## N2 Sc1 Zr1 (space group R$\bar{3}$m, #166)
phonons alone in r2SCAN, at 300 K results
mean free path of electrons at 300 K in r2SCAN: 8.1 nm

## Bi1 Er2 O4 Th1 (space group P4/mmm, #123)
r2SCAN meta-GGA results
shear modulus: 45 GPa
Young's modulus: 118 GPa

## B2 Be1 Ta2 (space group P4/mbm, #127)
r2SCAN meta-GGA results
volume: 10.8 Å³ per atom

## ordered LiMg$_{0.5}$Zn$_{0.5}$Ti$_{6}$N$_{8}$ (space group P4/mmm, #123)
r2SCAN meta-GGA results
volume: 9.3 Å³ per atom

## H9 K2 Na1 Ni3 (space group R$\bar{3}$m, #166)
r2SCAN meta-GGA results
net magnetic moment: 0.00 μB per atom

## BeAl2Se4 (space group I-4), bands: hse06, direction: fastest, kelvin: 300, field: 100, length: 50
ensemble Monte Carlo (on r2SCAN's valleys corrected by HSE06) results
maximum drift velocity of electrons: 1.23 10⁷ cm/s
field at which electrons reach 90% of their maximum velocity: 98 kV/cm
fall of the electrons' velocity between the field of its maximum and twice that field: 14 %
drift velocity of electrons at 100 kV/cm: 1.12 10⁷ cm/s
mean energy of electrons at 100 kV/cm: 0.111 eV
mean velocity of electrons over their first 50 nm at 100 kV/cm: 1.12 10⁷ cm/s

## Al5 Hf1 Si1 Ti1 (space group Pmm2, #25), spin-orbit: if heavy
the Boltzmann equation for a metal (on r2SCAN's electron-phonon coupling, with PBEsol's spin-orbit correction) results
phonon-limited resistivity at 300 K: 15.40 μΩ cm
phonon-limited resistivity at 300 K along the best direction in r2SCAN, with any correction for spin-orbit coupling: 12.83 μΩ cm
ratio of the highest to the lowest resistivity by direction in r2SCAN, with any correction for spin-orbit coupling: 1.75
mean free path of electrons at 300 K in r2SCAN, with any correction for spin-orbit coupling: 18.0 nm
Drude lifetime of the electrons at 300 K in r2SCAN, with any correction for spin-orbit coupling: 30.0 fs
resistivity at 300 K of a square wire 8 nm wide in r2SCAN, with any correction for spin-orbit coupling: 43.8 μΩ cm

## delafossite LaCuO2 (space group R-3m)
r2SCAN meta-GGA results
electronic permittivity by r2SCAN: 4.55

## Ca1 S4 Sb2 (space group Pnma, #62), (101)-oriented surface
r2SCAN+rVV10 results
remark: perhaps lowered by a distortion
surface energy: 0.45 J/m²

## CuCo$_{2}$O$_{4}$ (copper cobaltite) (space group I4$_{1}$/amd, #141)
r2SCAN meta-GGA results
density: 6.35 g/cm³
energy above competing phases: -7 meV/atom
cohesive energy: 4.72 eV/atom

## Dy1 Ga1 Sn1 (space group Cmcm, #63), (010)-oriented surface
r2SCAN meta-GGA results
surface energy: 0.62 J/m²

## Lu2 O5 Ti1 (space group Cmcm, #63)
r2SCAN meta-GGA results
electronic permittivity: 4.16
lowest optical vibration at Γ: -118 cm⁻¹
highest vibration at Γ, with the longitudinal shift: 810 cm⁻¹

## KNa5AlAs3 (space group P-1), temperature: 300
HSE06 hybrid DFT results
lattice thermal conductivity in its best direction at 300 K by the Boltzmann equation in HSE06: 0.58 W/(m K)
mean lattice thermal conductivity with one isotope of each element at 300 K by the Boltzmann equation in HSE06: 0.53 W/(m K)
share of the heat-carrying phonons' scattering that is by four-phonon collisions at 300 K by the Boltzmann equation in HSE06: 23.4 %
free path beyond which half of the heat is carried at 300 K by the Boltzmann equation in HSE06: 2.8 nm
lattice thermal conductivity along a at 300 K by the Boltzmann equation in HSE06: 0.54 W/(m K)
lattice thermal conductivity along b at 300 K by the Boltzmann equation in HSE06: 0.57 W/(m K)

## LiInSn2 (space group P4/mmm), (100) surface
r2SCAN meta-GGA results
surface energy: 0.39 J/m²

## Cu2 Lu1 O4 Sc1 (space group R$\bar{3}$m, #166), temperature: 300
Boltzmann equation in PET-MAD, on a structure that the potential relaxed and DFT didn't results
share of the lattice thermal conductivity that is tunnelling between modes at 300 K by the Boltzmann equation in a learned potential: 1.29 %
share of the heat-carrying phonons' scattering that is by four-phonon collisions at 300 K by the Boltzmann equation in a learned potential: 9.8 %
free path beyond which half of the heat is carried at 300 K by the Boltzmann equation in a learned potential: 99.3 nm
lattice thermal conductivity along a at 300 K by the Boltzmann equation in a learned potential: 13.35 W/(m K)
lattice thermal conductivity along b at 300 K by the Boltzmann equation in a learned potential: 13.35 W/(m K)
lattice thermal conductivity along c at 300 K by the Boltzmann equation in a learned potential: 12.88 W/(m K)

## Be3 V2 Zn1 (space group P6$_{3}$/mmc, #194), (20$\bar{2}$3)-oriented surface
DFT (PBEsol) results
surface energy: 2.94 J/m²